When the gas-phase reaction CF2CCHC(CF2)OH → CF2CCHC(CF2)O + H is calculated with ωB97M-V//PBE0-D3(BJ), the ΔHr(T = 298 K) is 335.9 kJ/mol.

When Zr-substituted AlN in the zinc blende structure, 6.25% of cation sites, charge-balanced by empty cation sites (2.08% of cation sites) (stress-free, one quasi-random Al44Zr3N48 cell) is calculated with LDA (remark: not checked against measurements), the energy relative to the wurtzite-type (B4) structure is 59.6 meV per formula unit.

We ran transition-state theory on RPBE//r²SCAN+rVV10 on the reaction SiH4(g) → SiH3* + H* (dissociative adsorption; SiH3 goes to the P atom and H to the In atom) at two top atoms that surface each other across a trough (bare In and bare P) on bare InP(110) (1.47 nm² cell) (remark: r2SCAN+rVV10 missed its lab check on barriers) and found that its log10 of the gas-surface reaction rate per available site (s⁻¹) at a reactant partial pressure of 1 Torr and 400 °C is -4.2, its log10 of the gas-surface reaction rate per available site (s⁻¹) at a reactant partial pressure of 1 Torr and 550 °C is -3.0 and its log10 of the gas-surface reaction rate per available site (s⁻¹) at a reactant partial pressure of 1 Torr and 700 °C is -2.1.

When interstitial H at the coincidence interface of tetragonal MoSi2(110) with N-terminated TiN(111) (most stable interstitial site, one solute atom per 0.71 nm², matched at 4:9 surface cells, rotated by 0.1°, TiN strained by 0.9% and 0.6%) is calculated with r2SCAN (remark: not checked against measurements; an idealized interface, with no sites tried inside the TiN), the segregation energy, E_seg, with the solute at an interstitial site in bulk MoSi2 as reference (negative for attraction) is -1.39 eV.